Simulation summary

[PET-OMat-S (machine-learned potential)] Al3IrHf3Si2 (10-10) surface (P-62m), film 5.7 angstroms in thickness: surface energy = 1.61 J/m²